Computed values

LiNbIrIn (F-43m) by BEEF-vdW -> formation energy per atom -0.39 eV per atom
HfSeH2 (Pmn21), +2% uniaxial strain along [100] by PET-OMAD-S (machine-learned potential) -> cell volume per atom 11.6 Å³ per atom
In5P4Sb (Cm), +1% uniaxial deformation along [100] by PET-OMAD-S+D3(BJ) (machine-learned potential) (remark: without LO-TO splitting) -> highest-frequency Γ mode without LO–TO splitting 336 cm-1
MgHg2Zn3S6 (P3m1) by HSE06 -> computed direct gap E_g,dir 1.838 eV, m_h* (harmonic average over directions) 0.517 m_0
In4NPAs2 (R3m) by HSE06 (remark: without LO-TO splitting) -> highest-frequency Γ mode without LO–TO splitting 513 cm-1
Ga7As3Sb4 (R3m) by PET-MAD-S 1.6+D3(BJ) (machine-learned potential) -> elastic modulus C44 31.72 GPa, Poisson's ratio (Hill) 0.247, theoretical Vickers hardness (H_v, empirical model) 5.299 GPa, aggregate compressional wave velocity V_P 4.352 km s⁻¹, v_t (polycrystal) 2.524 km s⁻¹, Θ_D (elastic) 282.1 K
In3GaTe2SeS (Cm) by r²SCAN+D3(BJ) -> computed E_gap 0.88 eV
Nb2W3Ta4 (P-3m1), lattice parameters set to Nb2W3Mo4 values by r²SCAN -> density of electronic states g(E) within roughly 0.2 eV on either side of the Fermi level 0.853 states/eV per atom
B2PAs (P-4m2), biaxially strained by +1.5% in the (100) plane, cell otherwise fixed by GFN1-xTB (tight binding) -> lowest ω_opt(Γ) (< 0 if imaginary) 220.0 cm-1
Sr2LaAgF8 (I4/mmm), lattice parameters set to Ca2LaAgF8 values by r²SCAN (remark: without LO-TO splitting) -> highest-frequency Γ mode without LO–TO splitting 441 cm-1
Hg5S3Te2 (Imm2) by Stillinger-Weber (force field) (remark: without LO-TO splitting) -> highest-frequency Γ mode without LO–TO splitting 341 cm-1
TiRhPdCu (Pmmm) by PET-OMAD-S (machine-learned potential) (remark: without LO-TO splitting) -> highest-frequency Γ mode without LO–TO splitting 230 cm-1